| Compound | Symmetry | System | Functional | Remark | Result |
|---|---|---|---|---|---|
| zirconium germanide ZrGe3 | Cmcm, orthorhombic | (001) face, 11.5 Å film | r2SCAN+SOC | doubtful: it includes the strain energy of another functional's geometry | surface energy σ 1.0 J/m2 |
| sodium lithium lanthanum phosphide NaLi2LaP2 | P-3m1, trigonal | (10-10) face, 11.1 Å film | LDA+SOC | - | surface energy σ 1.4 J/m2 |
| Y-Ni-Zn compound YNi2Zn | Pmma, orthorhombic | Pd_{Ni} defect (11-fold site), 12.5% Pd | HSE06 | - | mean density of states in a window of roughly ±0.4 eV centred on EF 0.478 states/eV per atom |
| La-Zn-Al compound LaZn2Al2 | I4/mmm, tetragonal | Ga_{Al} defect, 1 in 10 | PBEsol | - | substitution energy E_sub -0.1 eV |
| iron arsenide FeAs4 | C2/m, monoclinic | (001) face, 18.6 Å film | r2SCAN | - | mean density of states in a window of roughly ±0.2 eV centred on EF 0.272 states/eV per atom |
| Sr-Sc-Pt-In compound SrScPt2In | I-4m2, tetragonal | Vac_{Sc} (q = 0) defect, 25-atom cell | PBEsol | - | mean density of states in a window of roughly ±0.4 eV centred on EF 0.597 states/eV per atom |
| ordered GeS1.5Se0.25Te0.25 | R3m, rhombohedral | - | PET-OMat-S (machine-learned potential) | - | K0 47 GPa |
| ordered Mg0.75Hg0.25Se | Cm, monoclinic | - | HSE06 | - | calculated band gap Eg 1.6 eV |